Within GGA-PBEsol, the chalcopyrite GaCuSe2 (1 1 0) surface (slab thickness = 7.9 Å) is found to have a calculated band gap of 1.14 eV. Experiment gives bulk GaCuSe2 (chalcopyrite, I-42d) a band gap of 1.63 eV (298 K, one of two listed values).

the tetragonal CdO (0 0 1) surface [P4_2/mnm, no. 136] (slab thickness = 7.2 Å) was studied in r²SCAN+rVV10, where its valence band maximum below the vacuum level equals 5.94 eV.

the marcasite-type FeSe2 (0 1 0) surface (slab thickness = 8.7 Å) was studied in GGA-PBE (remark: doubtful), where its calculated band gap equals 0.00 eV. Experimentally, bulk FeSe2 (Pnnm) has a band gap of 0.9 eV.

Within HSE03, the cristobalite-type GeO2 (0 0 1) surface [P4_12_12, no. 92] (slab thickness = 9.1 Å) is found to have a valence band maximum below the vacuum level of 9.13 eV.

Within PBE+D3, SnGeSi4O12 [C2] (remark: doubtful) is found to have a m_h* (harmonic average over directions) of 3.155 m_0.

Within PBE+D3(BJ), the tetragonal AgKTe (1 0 0) surface [P4/nmm, no. 129] (slab thickness = 14.2 Å) is found to have an electron affinity χ of 2.50 eV.

Within GGA-PBE, the (100) surface of TiWTe8 [P422] (12.9 Å film) is found to have a vacuum work function of 4.77 eV.

A neutral S vacancy (site 1 of 6) in MgZn2S3 [Cm] (36-atom cell) was studied in HSE06@PBE, where its calculated largest E_g near the Fermi energy equals 2.431 eV and its calculated energy gap between occupied and unoccupied states equals 2.431 eV.